Within r²SCAN, the Si(001) surface with 1 C, 2 Si and 2 H atoms added (configuration 682703) is found to have an energy relative to the initial configuration of -3.76 eV.